Calculated properties

1. SiO₂ (amorphous, surface OH: 4.1 nm⁻²), band of the Si-O stretch of OH bonded to Si (mixed with the motion of the slab's own bonds; the lower in wavenumber of 2 such; 2 modes per cell) at the reacting site after the step O-H* + O-HfBr3* → (O)2HfBr2* + HBr (earlier: HfBr4 binds at O-H and loses Br as HBr), cell covering 1.5 square nanometres: PBEsol (remark: such values missed their lab check in r2SCAN+rVV10; one small patch, and a learned potential made the glass; the product may have lower forms) ω_harm (intensity-weighted mean) 941 cm-1